DFT (PBEsol) gives GeSi3O8 (Cmmm, #65) (-0.8% (001) biaxial strain) a longest distance from Si to its first shell of neighbours of 1.827 Å and a strain normal to the (001) plane of 0.453 %.
r2SCAN meta-GGA predicts that MoIrSiGe (Pmm2, #25) has a longest distance from Si to its first shell of neighbours of 3.089 Å.
DFT (PBEsol) gives Ge3SiO8 (P2, #3) (-0.75% (100) biaxial strain) a longest distance from Si to its first shell of neighbours of 1.841 Å and a strain normal to the (100) plane of 0.625 %.
DFT (PBEsol) predicts that ZrTiSi4 (Amm2, #38) has a longest distance from Si to its first shell of neighbours of 3.076 Å.
DFT (PBEsol) gives TiSi (Cmmm, #65) (-0.8% (010) biaxial strain) a longest distance from Si to its first shell of neighbours of 2.799 Å and a strain normal to the (010) plane of 1.114 %.
DFT (PBEsol) gives TiPdSi2 (Pmc2_1, #26) (+3% (001) biaxial strain) a longest distance from Si to its first shell of neighbours of 2.811 Å and a strain normal to the (001) plane of -3.908 %.
DFT (PBEsol) predicts that Gd2GeSi (Amm2, #38) has a longest distance from Si to its first shell of neighbours of 2.556 Å.
DFT (PBE) predicts that E-phase TiNiSi (uniaxially strained by -3% along [010]) has a longest distance from Si to its first shell of neighbours of 2.616 Å and a mean transverse strain of 1.010 %.
DFT (PBE) gives SnSi7C8 (Cm, #8) (uniaxially strained by -4.5% along [001]) a longest distance from Si to its first shell of neighbours of 1.971 Å and a mean transverse strain of 0.776 %.
DFT (PBE) gives Co3NiSiGe (Pm, #6) (+3% (010) biaxial strain) a longest distance from Si to its first shell of neighbours of 2.835 Å and a strain normal to the (010) plane of -2.672 %.
DFT (PBEsol) gives SiC (Pmm2, #25) (+1.5% (100) biaxial strain) a longest distance from Si to its first shell of neighbours of 2.512 Å and a strain normal to the (100) plane of -0.743 %.
DFT (PBEsol) predicts that PtNi2GeSi2 (Pmm2, #25) (at 8 GPa) has a longest distance from Si to its first shell of neighbours of 2.747 Å and a change in volume of -4.142 %.
DFT (PBEsol) gives Ti8Si5Ge3 (P2/m, #10) (uniaxially strained by +2% along [001]) a longest distance from Si to its first shell of neighbours of 3.028 Å and a mean transverse strain of -0.737 %.
DFT (PBEsol) predicts that GeSiCSn (Pmn2_1, #31) (uniaxially strained by +1.5% along [100]) has a longest distance from Si to its first shell of neighbours of 1.888 Å and a mean transverse strain of -0.410 %.
DFT-LDA predicts that GaGeSiO6 (P2, #3) (-1.5% (010) biaxial strain) has a longest distance from Si to its first shell of neighbours of 1.611 Å and a strain normal to the (010) plane of 2.136 %.
DFT (PBE) predicts that GeSi2 (Cm, #8) (uniaxially strained by +0.75% along [001]) has a longest distance from Si to its first shell of neighbours of 2.447 Å and a mean transverse strain of -0.180 %.
DFT (PBE) predicts that TiTaSi2 (Immm, #71) has a longest distance from Si to its first shell of neighbours of 2.976 Å.
r2SCAN meta-GGA gives Si5C3 (Pm) (at 6 GPa) a longest distance from Si to its first shell of neighbours of 2.726 Å and a change in volume of -3.948 %.
DFT (PBEsol) predicts that SnGe3Si2N8 (Pm, #6) (uniaxially strained by +1.6% along [100]) has a longest distance from Si to its first shell of neighbours of 1.808 Å and a mean transverse strain of -0.617 %.
DFT (PBEsol) gives GeSiO4 (Cmmm, #65) (-1.5% (001) biaxial strain) a longest distance from Si to its first shell of neighbours of 1.803 Å and a strain normal to the (001) plane of 0.915 %.
DFT (PBE) gives SnSiO4 (Pmn2_1, #31) (-2.4% (001) biaxial strain) a longest distance from Si to its first shell of neighbours of 1.888 Å and a strain normal to the (001) plane of 2.672 %.
DFT (PBEsol) gives Pt5NiSi3 (Amm2, #38) (-1% (001) biaxial strain) a longest distance from Si to its first shell of neighbours of 2.673 Å and a strain normal to the (001) plane of 1.557 %.
r2SCAN meta-GGA gives Zr2Ti2Hf3Si5 (C2) (at 6 GPa) a longest distance from Si to its first shell of neighbours of 3.568 Å and a change in volume of -4.287 %.
DFT (PBE) predicts that Pt3PdGeSi3 (Pm, #6) (-0.8% (001) biaxial strain) has a longest distance from Si to its first shell of neighbours of 2.913 Å and a strain normal to the (001) plane of 0.848 %.
DFT (PBE) gives orthorhombic tridymite (SiO2) (C2221) (-2.4% uniaxial strain along [100]) a longest distance from Si to its first shell of neighbours of 1.627 Å.
DFT (PBE) predicts that SrHg2Si2 (Imm2, #44) (+2.4% (001) biaxial strain) has a longest distance from Si to its first shell of neighbours of 2.814 Å and a strain normal to the (001) plane of -1.515 %.
r2SCAN meta-GGA predicts that CoPt2RuSi4 (Pm) (at 4.5 GPa) has a longest distance from Si to its first shell of neighbours of 2.845 Å and a change in volume of -2.083 %.
r2SCAN meta-GGA predicts that TiNbSi4 (Pmma) (-3% biaxial strain in the (001) plane) has a longest distance from Si to its first shell of neighbours of 3.155 Å and a strain normal to the (001) plane of 2.299 %.
DFT (PBEsol) predicts that SiCO4 (P2, #3) (+4.5% (001) biaxial strain) has a longest distance from Si to its first shell of neighbours of 1.655 Å and a strain normal to the (001) plane of -2.342 %.
DFT (PBEsol) predicts that HfMoSi (Pnma, #62) has a longest distance from Si to its first shell of neighbours of 2.875 Å.
DFT (PBE) gives Ni2Pt2GeSi3 (Pm, #6) (uniaxially strained by +0.8% along [010]) a longest distance from Si to its first shell of neighbours of 2.855 Å and a mean transverse strain of -0.310 %.
DFT (PBE) gives Ni2GeSi (Pmm2) (+0.8% uniaxial strain along [100]) a longest distance from Si to its first shell of neighbours of 2.775 Å and a mean transverse strain of -0.369 %.